According to PBE, trigonal Ba2SrTi3O9 (space group P3m1) has an average electron effective mass of 1.21 m₀. At the r2SCAN level, Na2Bi2S3O (space group Imm2) (remark: doubtful: the gap is so narrow that the bands may be inverted) shows an average electron effective mass of 0.41 m₀. At the r2SCAN level, monoclinic Sc2In3AlN6 (space group P2/m) shows an average electron effective mass of 0.17 m₀. According to PBE, orthorhombic ZnCd3SSeTe2 (space group Pmm2) has an average electron effective mass of 0.06 m₀.